First-principles data

We ran r²SCAN on HSE06 geometries on a defect pair of a substitutional scandium impurity at the hafnium site and interstitial copper in m-HfO2 (charge +1, spin 1/2, about C1 symmetry, nucleus: O with 1 Cu at 1.91 Å, 2 Hf at 2.11 to 2.18 Å and 1 Sc at 2.21 Å, 1.91 Å from the atom with the most spin) and found that its CQ(¹⁷O) is -3.64 MHz and its atomic spin population (Voronoi partitioning) is 0.102 electrons.
We ran r²SCAN on HSE06 geometries on a substitutional ruthenium impurity at the zinc site in wurtzite ZnO [P63mc] (charge 0, spin 2, about Cs symmetry, nucleus: O with 4 Zn at 1.97 to 1.98 Å, 3.59 Å from the atom with the most spin) and found that its CQ(¹⁷O) is -0.27 MHz and its atomic spin population (Voronoi partitioning) is 0.005 electrons.
When a defect pair of a substitutional tungsten impurity at the indium site and the indium vacancy in InGaZnO4 [P2/m] (Ga and Zn ordered in rows, charge -1, spin 1/2, on the In site with 6 O at a mean 2.19 Å and the In site with 6 O at a mean 2.19 Å, about C1 symmetry, nucleus: O with 1 W at 1.92 Å, 1 Ga at 1.96 Å and 1 In at 2.23 Å, 1.92 Å from the atom with the most spin) is calculated with r²SCAN on HSE06 geometries (remark: sensitive to the k-mesh), the CQ(¹⁷O) is 2.69 MHz and the atomic spin population (Voronoi partitioning) is 0.052 electrons.
When a defect pair of a substitutional fluorine impurity at the oxygen site and a substitutional tungsten impurity at the hafnium site in HfZrO4 [Pc] (polar orthorhombic phase, Hf and Zr in alternate (001) planes, charge 0, spin 3/2, on the O site with 2 Hf and 1 Zr at a mean 2.11 Å, about C1 symmetry, nucleus: O with 2 Zr at 2.01 to 2.14 Å and 1 W at 2.06 Å, 2.06 Å from the atom with the most spin) is calculated with r²SCAN on HSE06 geometries (remark: the sign means little, as η is near 1), the CQ(¹⁷O) is -2.10 MHz.